Simulation summary

Formula; System; Functional; Remark; Lowest principal elastic dipole moment at charge -1 and EF = Ev (positive sign: defect expands the lattice) [eV]; Intermediate principal value of the elastic dipole tensor (positive = expansive) for charge state -1, Fermi level at the VBM [eV]; P1 in the -1 charge state for EF = Ev (elastic dipole principal values ordered P1 ≥ P2 ≥ P3, positive for dilatation of the crystal) [eV]
gallium(III) nitride; manganese–nitrogen defect pair (Mn_Ga–N_i), minimum-energy configuration at every charge state; DD-r2SCAN; not checked against measurements; 13.2; 14.9; 17.1